First-principles data

| compound | symmetry | functional | result |
|---|---|---|---|
| RhNi7V2 | Pm, monoclinic | GGA-PBE | magnetization M 0.00 μB/atom |
| CdAuCa | P-62m, hexagonal | r²SCAN | K_0 60 GPa |
| Rb4SrO6 | P3, trigonal | r²SCAN | volume 18.9 Å3/atom |
| As2S3 | P63cm, hexagonal | vdW-DF-cx | magnetization M 0.00 μB/atom |